First-principles data

rutile-type TiO2 with 1 substitutional Al on the Ti sublattice and 1 interstitial H per 8-formula-unit cell, most stable arrangement found, (110)-oriented film, -2% in-plane biaxial strain, P1 symmetry, axes of the ideal rutile cell, a ≤ b by LDA (remark: the same calculation in r2SCAN+rVV10 missed its lab check; the cell is polar, so this may be a frozen ferroelectric's response; r2SCAN+rVV10 missed a lab check of how strain shifts anatase's soft mode; undoped rutile TiO2 comes out much too soft) -> Δε_soft/ε_ion along c 0.49
anatase TiO2 co-doped with 1 La and 1 Ta on Ti sites per 8 formula units, lowest in energy of the arrangements tried, cell shape and volume relaxed, space group P1, parent anatase cell axes with a ≤ b by r2SCAN+rVV10 (remark: this method missed its lab check; the cell is polar, so this may be a frozen ferroelectric's response) -> Δε_soft/ε_ion along c 0.21